Simulation summary

DFT-r2SCAN predicts that Ag2InAsS4 (space group Ama2) has a density of 4.571 g cm⁻³, a mean nearest-neighbour (NN) spacing of 2.407 Å, an a-axis lattice constant of 7.785 Å, a unit-cell edge length b of 8.085 Å and a c-axis length of 12.32 Å.